DFT results

r2SCAN+SOC predicts that a (100)-oriented ThSi2-type USi2 surface (d_slab = 7.7 Å) has a mean density of states in a window of roughly ±0.2 eV centred on EF of 2.431 states/eV per atom. HSE06 predicts that a (100)-oriented ZrTaSi surface (space group P4/nmm, #129) (d_slab = 9.5 Å) has a mean density of states in a window of roughly ±0.2 eV centred on EF of 0.650 states/eV per atom.